{"compound": "WMoSi₂C₄", "space_group": "#156", "system": "uniaxial [0001] strain of +2%", "method": "WC", "density of states within about 0.2 eV of the Fermi level [states/eV per atom]": 0.419}
{"compound": "TiCoSi", "space_group": "#189", "system": "uniaxial [11-20] strain of +2.4%", "method": "r2SCAN", "density of states within about 0.2 eV of the Fermi level [states/eV per atom]": 0.701, "energy relative to the unstrained cell [meV/atom]": 6.036, "uniaxial stress, positive in tension [GPa]": 6.040}